First-principles data

Task: estimate the MACE-MPA-0 (machine-learned potential) result for Ag6 Au5 Ga1 (Immm) (remark: without LO-TO splitting).
Answer: highest zone-center phonon 136 cm-1

Q: What does DFT (PBEsol) give for Ag1 Au2 Cu2 Pd2 (C2/m) (remark: without LO-TO splitting)?
A: The highest zone-center phonon is 196 cm-1.

Task: estimate the DFT (PBEsol) result for AgZnInTe3 (Cm) (remark: without LO-TO splitting).
Answer: highest zone-center phonon 188 cm-1

Task: estimate the SevenNet-l3i5 (machine-learned potential) result for Co2 La1 Zn5 (Immm) (remark: without LO-TO splitting).
Answer: highest zone-center phonon 250 cm-1

Q: What does PET-OMat-S (machine-learned potential) give for Sc2Ge2Se5 (Cm) (remark: without LO-TO splitting)?
A: The highest zone-center phonon is 241 cm-1.

Q: What does PET-OMAD-S (machine-learned potential) give for Ba1 In1 Sb1 (Pnma) (remark: without LO-TO splitting)?
A: The highest zone-center phonon is 154 cm-1.

Task: estimate the PET-OMat-S+D3(BJ) (machine-learned potential) result for La1 Li2 Na1 P2 (P-3m1) (remark: without LO-TO splitting).
Answer: highest zone-center phonon 414 cm-1

Q: What does MACE-MPA-0 (machine-learned potential) give for Ag2 Au1 S2 (I4/mmm) (remark: without LO-TO splitting)?
A: The highest zone-center phonon is 298 cm-1.

Q: What does MACE-MPA-0 (machine-learned potential) give for Rh2 Zr1 (Pnma) (remark: without LO-TO splitting)?
A: The highest zone-center phonon is 208 cm-1.

Q: What does DFT (PBEsol) give for Cu3 Ge2 Sc3 Si1 (P-62m) (remark: without LO-TO splitting)?
A: The highest zone-center phonon is 312 cm-1.

Q: What does PET-OMat-S (machine-learned potential) give for ScNi2P2 (I4/mmm) (remark: without LO-TO splitting)?
A: The highest zone-center phonon is 471 cm-1.

Task: estimate the MACE-MPA-0 (machine-learned potential) result for Al1 As5 Ga4 (Cm) (remark: without LO-TO splitting).
Answer: highest zone-center phonon 332 cm-1

Task: estimate the DFT (PBEsol) result for ScCuSnSe2Te (Cmcm) (remark: without LO-TO splitting).
Answer: highest zone-center phonon 238 cm-1

Task: estimate the DFT (PBEsol) result for As2 La1 Zn2 (P-3m1) (remark: without LO-TO splitting).
Answer: highest zone-center phonon 205 cm-1

Task: estimate the PET-OMAD-S (machine-learned potential) result for Au4 Rh1 Y5 (P4/mmm) (remark: without LO-TO splitting).
Answer: highest zone-center phonon 183 cm-1

Q: What does DFT (PBEsol) give for C4 Nb1 Si1 Ta2 (P3m1) (remark: without LO-TO splitting)?
A: The highest zone-center phonon is 717 cm-1.

Task: estimate the rVV10 result for HfSnSSe3 (Pm) (remark: without LO-TO splitting).
Answer: highest zone-center phonon 301 cm-1

Q: What does PET-OMAD-S (machine-learned potential) give for CaPdAgZn (R3m) (remark: without LO-TO splitting)?
A: The highest zone-center phonon is 207 cm-1.

Q: What does DFT (PBEsol) give for BaCuGa2 (Cmcm) (remark: without LO-TO splitting)?
A: The highest zone-center phonon is 212 cm-1.

Q: What does PET-MAD-S 1.6 (machine-learned potential) give for Cd1 Cs2 Ge1 Te4 (I-42m) (remark: without LO-TO splitting)?
A: The highest zone-center phonon is 221 cm-1.

Task: estimate the r2SCAN meta-GGA result for Y2RuFe3 (P63/mmc) (remark: doubtful; without LO-TO splitting).
Answer: highest zone-center phonon 240 cm-1

Task: estimate the PET-MAD-S 1.6 (machine-learned potential) result for Mg1 Rh4 Se8 (F-43m) (remark: without LO-TO splitting).
Answer: highest zone-center phonon 298 cm-1

Task: estimate the PET-MAD-S 1.6 (machine-learned potential) result for Ba1 Li2 Si1 Te4 (I-42m) (remark: without LO-TO splitting).
Answer: highest zone-center phonon 360 cm-1

Task: estimate the DFT (PBEsol) result for Mo1 Nb2 Ti4 (P-1) (remark: without LO-TO splitting).
Answer: highest zone-center phonon 237 cm-1